With binary-encounter-Bethe (BEB) theory on G0W0 levels//ωB97X-D3(BJ), we obtain for gaseous LaBr2(NH2) (name: amidodibromolanthanum) (remark: not checked against measurements) a maximum total electron ionization cross section σ_max of 17.7 Å² and an E(σ_max) for electron-impact ionization of 62 eV.
Calculations on gaseous Ti(MeCp)H3 (name: trihydrido(methylcyclopentadienyl)titanium) with binary-encounter-Bethe (BEB) theory on G0W0 levels//ωB97X-D3(BJ) (remark: not checked against measurements) yield a maximum total electron ionization cross section σ_max of 19.8 Å² and an E(σ_max) for electron-impact ionization of 72 eV.
Calculations on gaseous SiMe3(OMe) (name: methoxytrimethylsilane) with binary-encounter-Bethe (BEB) theory on G0W0 levels//ωB97X-D3(BJ) (remark: this method missed its lab check) yield a maximum total electron ionization cross section σ_max of 17.6 Å².
Calculations on gaseous VBr4 (name: vanadium tetrabromide) with binary-encounter-Bethe (BEB) theory on G0W0 levels//ωB97X-D3(BJ) (remark: not checked against measurements) yield a maximum total electron ionization cross section σ_max of 20.1 Å² and an E(σ_max) for electron-impact ionization of 64 eV.
Calculations on gaseous NbCl5(NH3) (name: amminepentachloroniobium) with binary-encounter-Bethe (BEB) theory on G0W0 levels//ωB97X-D3(BJ) (remark: not checked against measurements) yield a maximum total electron ionization cross section σ_max of 25.3 Å² and an E(σ_max) for electron-impact ionization of 69 eV.
Calculations on gaseous SiH4 (name: silane) with binary-encounter-Bethe (BEB) theory on G0W0 levels//ωB97X-D3(BJ) (remark: this method missed its lab check) yield a maximum total electron ionization cross section σ_max of 5.05 Å².
With binary-encounter-Bethe (BEB) theory on G0W0 levels//ωB97X-D3(BJ), we obtain for gaseous GeH3(OiPr) (name: isopropoxygermane) (remark: this method missed its lab check) a maximum total electron ionization cross section σ_max of 15.0 Å².
With binary-encounter-Bethe (BEB) theory on G0W0 levels//ωB97X-D3(BJ), we obtain for gaseous SiMe2(OSiH3) (name: dimethyl(siloxo)silicon) (remark: this method missed its lab check) a maximum total electron ionization cross section σ_max of 15.6 Å².
With binary-encounter-Bethe (BEB) theory on G0W0 levels//ωB97X-D3(BJ), we obtain for gaseous MoF2(OH) (name: difluoro(hydroxo)molybdenum) (remark: not checked against measurements) a maximum total electron ionization cross section σ_max of 9.41 Å² and an E(σ_max) for electron-impact ionization of 97 eV.
With binary-encounter-Bethe (BEB) theory on G0W0 levels//ωB97X-D3(BJ), we obtain for gaseous ScCl2(OMe) (name: dichloro(methoxo)scandium) (remark: not checked against measurements) a maximum total electron ionization cross section σ_max of 15.2 Å² and an E(σ_max) for electron-impact ionization of 74 eV.
With binary-encounter-Bethe (BEB) theory on G0W0 levels//ωB97X-D3(BJ), we obtain for gaseous SbCl2I (name: dichloroiodoantimony) (remark: this method missed its lab check) a maximum total electron ionization cross section σ_max of 16.8 Å².
With binary-encounter-Bethe (BEB) theory on G0W0 levels//ωB97X-D3(BJ), we obtain for gaseous ZnMe(nBu) (name: butyl(methyl)zinc) (remark: this method missed its lab check) a maximum total electron ionization cross section σ_max of 18.3 Å².